First-principles data

GGA-PBE run on In6As3SbP2 (P31m) (remark: doubtful: it includes the strain energy of another functional's geometry) finished: mixing enthalpy with respect to P3m1 In2AsSb and P3m1 In2AsP = -3.837 meV per atom